PbSi₆C [P4̄2m, no. 111] was studied in MACE-MPA-0 (machine-learned potential) (remark: doubtful: it relaxed to a cell whose proportions differ from the given one's by over 8%), where its lowest optical phonon frequency at Γ (imaginary shown as negative) equals 61.00 1/cm. SrHN [I4mm, no. 107] was studied in PET-OMAD-S+D3(BJ) (machine-learned potential), where its C44 equals 10.81 GPa and its Poisson's ratio (Voigt–Reuss–Hill average) equals 0.301. HfZrPtS₆ [P3m1, no. 156] ((0001) in-plane biaxial strain of +2.25%) was studied in LDA, where its energy relative to the unstrained structure equals 11.69 meV/atom and its avg. in-plane stress (+ = tension) equals 4.155 GPa. Within PBEsol, stannite copper cadmium tin sulfide [I4̄2m, no. 121] is found to have a crystallographic density Dx of 4.866 g/cc, a mean nearest-neighbour distance of 2.334 Å, a cell parameter a of 5.537 Å, a unit-cell edge length c of 10.83 Å and a mean S-site bond distance (CN = 4) of 2.385 Å. When it is measured, the density is 4.77 g/cm³ (tetragonal, calculated from X-ray cell) and a = 5.586, c = 10.83 Å (298 K). ZnSc₂Au [Fm3̄m, no. 225] was studied in r²SCAN-L, where its calculated band-gap energy equals 0.0 eV. Within LDA, SrYPtGa [Amm2, no. 38] (in the unit cell of CaYPtGa) (remark: doubtful: it relaxed to a cell whose proportions differ from the given one's by over 8%) is found to have an electronic density of states near the Fermi level (within about 0.2 eV) of 0.787 states/eV per atom and an avg. Fermi velocity vF of 3.292 10⁵ m/s. Within HSE06, SrPdF₆ [Fm3̄m, no. 225] ((001) in-plane biaxial strain of +3%) is found to have a calculated minimum direct energy gap of 4.422 eV, an energy relative to the unstrained structure of 11.11 meV/atom and an avg. in-plane stress (+ = tension) of 3.145 GPa. Y₃B₂ [R3̄m, no. 166] (in the unit cell of Y₃C₂) was studied in optB88-vdW, where its electronic density of states near the Fermi level (within about 0.2 eV) equals 1.165 states/eV per atom. Within r2SCAN, YPd₂ZnGa₂ [P3̄m1, no. 164] is found to have a formation enthalpy of -0.7 eV atom⁻¹. Within rMS-RPBEl, La₃GeTe₂ [P3̄m1, no. 164] is found to have an electronic density of states near the Fermi level (within about 0.2 eV) of 0.396 states/eV per atom. InGa₂AlP₄ [P4̄2m, no. 111] ((001) in-plane biaxial strain of -0.5%) was studied in DD-r²SCANH, where its calculated minimum direct energy gap equals 2.349 eV. Within HSE06, CsRbK2I4 [P2/m] (at 1 GPa) is found to have a calculated minimum direct energy gap of 5.006 eV.